HSE06 run on RbLiSe [P4/nmm], (100) surface, 20.5 Å film finished: calculated smallest direct gap = 3.070 eV
r2SCAN run on CaSn₂Te₃ [P-3m1], (10-10) face, 15.4-Å-thick slab finished: calculated smallest direct gap = 0.955 eV